hexagonal LaTeF (space group #194), at 300 K
functional: DFT (r2SCAN)
κL along a: 4.3 W/(m K)
lattice thermal conductivity along the b axis: 4.3 W/(m K)
κL,c: 5.3 W/(m K)

Ba3Cu2RuO9 (space group P-3m1), at 300 K
functional: DFT (r2SCAN)
remark: metallic, and in good metals electrons carry most of the heat; the lattice part leaves out scattering by electrons, so may be too high
lattice contribution to the thermal conductivity: 2.0 W/(m K)
monoisotopic lattice thermal conductivity: 2.0 W/(m K)
lattice thermal conductivity at a grain size of 100 nm: 1.8 W/(m K)
lattice thermal diffusivity (D_lat): 0.73 mm²/s
ρc_v: 2.79 MJ/(m³ K)
anharmonic linewidth/frequency (heat-capacity-weighted, %): 4.8